{"compound": "perovskite BaTiO₃/BaSnO₃ (110) superlattice", "system": "1/1 cation-plane stacking, zero stress, P4mm symmetry", "method": "HSE06 on r2SCAN+rVV10 geometries", "remark": "not checked against measurements", "theoretical electronic band gap [eV]": 4.19}
{"compound": "migration of the complex of substitutional Zr and a vacancy on Al sites along the Σ3 (111) symmetric tilt grain boundary about [1-10] in CsCl-structured IrAl", "method": "PBEsol", "remark": "not checked against measurements", "barrier height for diffusive migration along [1-10] [eV]": 2.07, "barrier height for diffusive migration along [11-2] [eV]": 2.07, "migration barrier along the easiest direction, referenced to bulk [eV]": -1.21, "migration barrier in the easiest direction minus the bulk's, plus the segregation energy [eV]": -1.71}
{"compound": "non-crystalline In–Ga–Zn oxide with [In]:[Ga]:[Zn] = 1:3:6", "system": "Zn atom (bonded to 4 O; 2.94 Å from the defect) at an O vacancy with one H 2.9 Å away (charge -1; as H on metal; the missing O was bonded to 1 Ga and 3 Zn; the metals nearest to the vacant site are Zn at 1.7 Å, Ga at 1.7 Å, Zn at 1.7 Å, Zn at 2.6 Å and Zn at 2.9 Å)", "method": "r2SCAN", "remark": "not checked against measurements; a learned potential made the glass; metals trap two of the electrons, and in HSE06 such forms are almost never as stable as charge +1; without the cell's charged background, about 0.2 eV higher per unit of positive charge; with the core hole its sign may differ", "initial-state ΔBE(Zn 1s) vs. the Zn mean in the defect-free film [eV]": -0.10, "initial-state Zn 1s core-level binding energy shift relative to the same atom in the defect-free structure [eV]": -0.03}
{"compound": "Ni interstitial in a-In₂O₃", "system": "lowest-energy site per supercell, averaged over supercells", "method": "r2SCAN", "remark": "not checked against measurements; a learned potential made the glass; charge or spin leaves the guest in some cells; an electronic state is unsure; a charge between them is left out, as it didn't stay on the guest; inside a band", "trap level Et − Ev (2+/−) [eV]": 1.51}
{"compound": "vitreous GeS₂", "system": "reaction Ge-S + NH3 → Ge-NH2 + H-S of one molecule with one Ge-S bond, for one 2.14 Å Ge–S bond chosen for its low-energy transition state, attacked Ge coordinated by 3 S, leaving S by 2 Ge, Ge–S–Ge angle 100°", "method": "r2SCAN+rVV10", "remark": "barely checked against measurements; a learned potential made the glass; probably about 0.2 eV too low, to judge by coupled cluster on molecules; the attacked bond doesn't fully break", "transition state energy ETS (referenced to the free gas and pristine glass) [eV]": -0.29, "Ea (from the molecule's lowest state next to the bond) [eV]": 1.67}
{"compound": "zinc blende ZnO with Li on 4.17% of the cation sites and B on 4.17% of the cation sites", "system": "stress-free, one quasi-random Zn44Li2B2O48 cell", "method": "HSE06 on r2SCAN+rVV10 geometries", "remark": "not checked against measurements", "valence band offset relative to the wurtzite phase (anion-aligned) [eV]": 0.04, "conduction-band offset relative to the wurtzite phase, aligned at the anions [eV]": -0.11}
{"compound": "a-GaZnO (Ga:Zn = 2:1)", "system": "Ga atom (bonded to 4 O; 3.73 Å from the defect) at an O vacancy holding one H (charge +1; as H on metal; the missing O was bonded to 2 Ga and 1 Zn; nearest metals Ga at 1.8 Å, Zn at 2.1 Å, Ga at 2.7 Å, Ga at 3.6 Å and Ga at 3.6 Å)", "method": "LAK on r2SCAN geometries", "remark": "such values missed their lab check; a learned potential made the glass", "C_Q (e²qQ/h) of ⁷¹Ga [MHz]": 20.4}
{"compound": "intermediate formed when Ir(CH₃)F₅ undergoes gas-phase ligand exchange with Al(CH₃)₃ to yield Ir(CH₃)₂F₄ and Al(CH₃)₂F", "system": "multiplicity 4, sole reacting bonds old Ir-F and new Al-F", "method": "ωB97M-V//ωB97X-D3(BJ)", "remark": "not checked against measurements; strong spin-orbit coupling is left out", "relative enthalpy at 298 K (vs. separated reactants) [kJ/mol]": -314.0}
{"compound": "Rh(hfac)(CO)₂* → Rh(hfac)(CO)* + CO* step on a rhodium(111) surface precovered with 23.5 boron atoms per nm²", "system": "1.57 nm² cell, hfac: hexafluoroacetylacetonate", "method": "harmonic transition-state theory on RPBE//rev-vdW-DF2", "remark": "the surface itself rearranges; the layer has a lower arrangement that the search missed; the barrier may be too high, as the path starts above the reactants' lowest state; the search may have missed a lower arrangement of the layer; may be too fast, as any rise to the separated fragments isn't counted", "200 °C forward rate constant, log10(k/s⁻¹)": 3.5, "300 °C forward rate constant, log10(k/s⁻¹)": 5.0, "400 °C forward rate constant, log10(k/s⁻¹)": 6.1}
{"compound": "O₃ on F-terminated TiN(111), with a full F layer occupying the next N layer's sites", "system": "undissociated, 1.08 molecules/nm²", "method": "r2SCAN+rVV10", "remark": "an idealized termination; at best metastable, as a reacted form is lower in r2SCAN+rVV10; a bond of the surface opens", "net Bader charge of the adsorbate [e]": -1.24, "ΔWF on adsorption [eV]": 0.83}
{"compound": "reaction Sc(Me-amd)Cp2* → Sc(cyclo[CCHCHCHCH])(Me-amd)(Cp)* + H* on Al/Sc-terminated Al3Sc(111) precovered with 2.0 (Cp) per nm²", "system": "2.03 nm² cell, Me-amd: N,N'-dimethylacetamidinate", "method": "harmonic transition-state theory on RPBE//rev-vdW-DF2", "remark": "any barrier to entering the layer is left out; may be too fast, as any rise to the separated fragments isn't counted", "log10(reaction probability per collision from the gas) at 300 °C, site blocking by the layer ignored": -25.0}
{"compound": "non-crystalline In–Ga–Zn oxide with [In]:[Ga]:[Zn] = 3:2:1", "system": "Ga atom (bonded to 4 O; 3.34 Å from the defect) at an O vacancy with one H 6.8 Å away (charge +1; as H on metal; the missing O was bonded to 2 In, 1 Ga and 1 Zn; the metals nearest to the vacant site are Zn at 1.9 Å, In at 1.9 Å, Ga at 2.3 Å, In at 2.5 Å and In at 3.4 Å)", "method": "LAK on r2SCAN geometries", "remark": "such values missed their lab check; a learned potential made the glass; includes a lasting rearrangement of the glass", "C_Q (e²qQ/h) of ⁷¹Ga [MHz]": 18.8}
{"compound": "Os", "space_group": "#194", "system": "vacancy-trapped carbon, vacancies in thermal equilibrium, CH₄ and H₂ partial pressures of 1 bar each, neglecting compound formation", "method": "r2SCAN+rVV10 on rescaled r2SCAN geometries", "remark": "not checked against measurements", "log10 of the equilibrium concentration of dissolved C in atoms per host atom at 100 °C": -70.3, "log10 of the equilibrium concentration of dissolved C in atoms per host atom at 400 °C": -36.3, "log10 of the equilibrium concentration of dissolved C in atoms per host atom at 800 °C": -20.2}
{"compound": "amorphous In-Ga-Zn oxide (In:Ga:Zn = 2:3:1)", "system": "In atom (bonded to 5 O and 1 H; to 6 O without the defect; 2.06 Å from the defect) at interstitial H (charge -1; as H on metal; nearest metals In at 1.8 Å, In at 2.1 Å, Ga at 2.7 Å, Ga at 2.8 Å and In at 3.2 Å)", "method": "LAK on r2SCAN geometries", "remark": "such values missed their lab check, which had only other elements; a learned potential made the glass; the structure isn't a minimum in HSE06; usually not the lowest form at this charge; includes a lasting rearrangement of the glass", "indium-115 quadrupolar coupling C_Q [MHz]": 188}
{"compound": "bare (001) surface of monoclinic HfO₂", "system": "surface Hf atom (bonded to 6 O, and to Cl of the adsorbate; 1.2 Å below the adsorbate-free surface's top heavy atom) beside reacted SiCl4 (split into Cl3Si (on Hf and O) and Cl (on Hf)), adsorbed at a surface density of 0.95 × 10¹⁴ per cm²", "method": "r2SCAN ΔSCF on r2SCAN+rVV10 geometries", "remark": "its lab check passed, but had no case like this; the surface is metastable, as it has a lower form; includes a rearrangement of the slab; other products may be lower; less sure for a transition metal in a compound", "ΔBE(Hf 4f7/2) vs. the substrate peak [eV]": 0.41, "initial-state contribution to the Hf 4f7/2 core-level shift relative to the substrate peak [eV]": 0.34, "screening component of the substrate-referenced hafnium 4f7/2 binding-energy shift [eV]": 0.07}
{"compound": "MoO2I2 adsorbed on Mo(321) precovered with 16.2 B per nm²", "system": "1.11 nm² cell", "method": "optB88-vdW//rev-vdW-DF2", "remark": "the same calculation in rev-vdW-DF2 missed its lab check on clean surfaces; it may split as it lands; the search may have missed a lower arrangement of the layer", "chemisorption or physisorption energy (negative if bound) [eV]": -3.63}